Within r2SCAN, a neutral O-site vacancy in monoclinic YTa$_{3}$O$_{9}$ (P2$_{1}$/m, monoclinic) is found to have a change of the net moment by a vacancy of 1.63 μB.